Calculated properties

m-zirconia, Cl_O–Nb_Zr complex, charge -1, spin 1/2, on the O site with 3 Zr at a mean 2.09 Å, about C1 symmetry, nucleus: Nb with 6 O at 2.12 to 2.34 Å and 1 Cl at 2.39 Å, part of the defect and with the most spin / PBEsol on HSE06 geometries (remark: transition-metal guests' couplings missed their lab check; much of the isotropic part may be the PAW potential's error; the PAW potential put a test molecule's isotropic part far off; the orbital term is left out, and may be large) / A_iso(⁹³Nb): -148 MHz
gaseous ScEt3, name: triethylscandium / G0W0@ωB97X-D3(BJ)//ωB97X-D3(BJ) (remark: not checked against measurements) / binding energy of the occupied level numbered 7 from the HOMO, degenerate sets counted once: 15.1 eV / binding energy of the occupied level numbered 8 from the HOMO, degenerate sets counted once: 15.4 eV / binding energy of the occupied level numbered 9 from the HOMO, degenerate sets counted once: 19.5 eV / binding energy of the occupied level numbered 10 from the HOMO, degenerate sets counted once: 23.8 eV / binding energy of the occupied level numbered 11 from the HOMO, degenerate sets counted once: 37.3 eV
bare InP(110) surface, C atom (bonded to 3 H and C; one of 2 alike) of intact adsorbed iPrOH, adsorbed at an areal density of 0.68/nm² / PBEsol ΔSCF on r²SCAN+rVV10 geometries (remark: not checked against measurements) / C 1s CLS referenced to C bonded to 3 H and C in the free iPrOH molecule, mean of 2 such atoms: -0.74 eV
4H-silicon carbide, Mg_Si–C_i complex, most stable geometry for each charge state / HSE06 (remark: not checked against measurements) / acceptor ionization energy (0/1−): 1.84 eV / pressure coefficient of the (0/-1) transition level relative to the valence band maximum: 2 meV/GPa / shift per unit pressure of the (0/-1) trap depth measured from the conduction band edge, EC − ET: 0 meV/GPa
clean Ge(001) 2×1, reaction Si2H6(g) → Si2H5* + H* (dissociative adsorption) at neighbouring atoms of two dimers in one row (bare Ge and bare Ge), 2.56 nm² supercell / r²SCAN+rVV10 (remark: this method missed its lab check on barriers) / ΔE‡ (from the adsorbed state): 0.45 eV / transition-state energy relative to the separated reactants: -0.10 eV / backward reaction barrier: 1.39 eV / overall energy barrier (largest rise from any state to a later one): 0.45 eV
ligand exchange Rh(hfac)(CO)2 + AlH(CH3)2 → RhH(CO)2 + Al(hfac)(CH3)2 in the gas phase, hfac: hexafluoroacetylacetonate / ωB97X-D3(BJ) / r(Rh–H) for the bond formed in the first product: 1.52 angstrom / Mayer bond index for the Rh-H bond formed in the first product: 0.92 / Hirshfeld charge q(Rh) in the first product: 0.08 e / new Al–O bond length in the second product: 1.88 angstrom / Mayer bond order (MBO) of the newly formed Al–O bond in the second product: 1.23 / Hirshfeld (stockholder) charge on the second product's Al atom: 0.52 e
H2 adsorbed on Rh(211) precovered with 15.0 H per nm², 1.07 nm² cell / RPBE//rev-vdW-DF2 (remark: a rough estimate, and no saddle) / adlayer penetration energy, referenced to the gas-phase molecule: 0.38 eV
interstitial indium near the interface between amorphous HfO2 and the underlying amorphous In3GaZn2O8, 5.3 Å into the amorphous HfO2 from interface 1, bonded to 6 O at charge +3, bonded to 1 Hf + 4 O at charge +1 / HSE06 (remark: one site in one model; the defect moves or rebonds away from this site; its depth differs with its charge) / spin-only total magnetic moment of the supercell, charge state +3: 0.00 μ_B / d_min of the In atom (bond to O, q = +3): 2.088 angstrom / IAO-based partial atomic charge on In at total charge +3: 1.13 e
the aqueous cleavage of the Si-H bond of Si(GeH3)3-H (a cluster model of SiGe) by water (helped by H3PO4), 3 further explicit waters, etchant at 1 mol/L, direct path with no adduct / r²SCAN-D4/SMD//B3LYP-D4 (remark: this method missed its lab check) / ΔG‡ at 25 °C (maximum rise in G from the reactants or any prior minimum): 132.2 kJ/mol / log10 of the per-bond transition state theory rate in s⁻¹ at 25 °C in 1 M etchant: -10.4
Al3Sc (space group Pm-3m), L12 structure, in biaxial tension in (111), equal strains in the plane, free along its normal / r2SCAN / interatomic distance of the Al-Al neighbours stretched most by the load at 10% biaxial strain: 3.176 angstrom
cassiterite (tin dioxide), Bi_Sn center, total magnetization (μB): 0 for q = +1, 1 for q = 0 / HSE06 / (1+/0) level relative to the valence band maximum: 2.37 eV / donor ionization energy (1+/0): 0.49 eV
reaction Ni(dmap)2(g) + 3 SiH2Cl2(g) → NiSi(s) + Hdmap(g) + CH3N(CH3)CH2C(CH3)O(g) + 2 SiHCl3(g) + 2 H2(g), Hdmap: 1-dimethylamino-2-propanol, dmap: 1-dimethylamino-2-propoxide / ωB97M-V with measured sublimation enthalpies and rev-vdW-DF2's formation energy of the solid (remark: this method missed its lab check) / ΔH_rxn(298 K): -1.35 eV
diffusion of subsurface H toward the Mo(100) surface, H overlayer of 10.1 nm⁻² (8/cell), least-bound adatom moving from its lowest-energy site at 2.15–4.3 Å depth to its lowest-energy site at ≤ 2.15 Å, the rest remaining on the surface, no tunnelling correction / r²SCAN+rVV10 + harmonic transition-state theory on rescaled rev-vdW-DF2 geometries and vibrations (remark: not checked against measurements) / decadic logarithm of the 200 °C rate coefficient in s⁻¹: 10.9 / decadic logarithm of the 300 °C rate coefficient in s⁻¹: 11.4 / decadic logarithm of the 400 °C rate coefficient in s⁻¹: 11.7
boron nitride (space group F-43m), vanadium-on-boron substitution, charge -1, spin 3/2, about C3v symmetry, nucleus: N with 4 B at 1.53 to 1.57 Å, 4.03 Å from the atom with the most spin, mean of 3 alike / r²SCAN on HSE06 geometries / ¹⁴N NQCC: -0.49 MHz / atomic spin population (Voronoi partitioning): 0.009 electrons
Si2N2O (space group Cmc21), B on Si's site next to P on Si's site, charge -1, spin 1/2, about C1 symmetry, nucleus: N with 1 P at 1.73 Å and 2 Si at 1.73 to 1.74 Å, 1.73 Å from the atom with the most spin / r²SCAN on HSE06 geometries (remark: this charge is never the stable one) / ¹⁴N NQCC: -2.75 MHz / atomic spin population (Voronoi partitioning): 0.072 electrons
In2O3 in the amorphous state, one He atom / transition-state theory on PBE0-D3(BJ) on r²SCAN+rVV10 geometries (remark: not checked against measurements; a learned potential made the glass; uncertain by an order of magnitude or more; a real film may be far more permeable; in some cells a lower path may be missing) / 5-cell median of log₁₀ permeability at 25 °C in the dilute limit, with permeability in mol·m/(m²·s·Pa): -44.8 / 5-cell median of log₁₀ permeability at 200 °C in the dilute limit, with permeability in mol·m/(m²·s·Pa): -33.3 / 5-cell median of log₁₀ permeability at 400 °C in the dilute limit, with permeability in mol·m/(m²·s·Pa): -27.4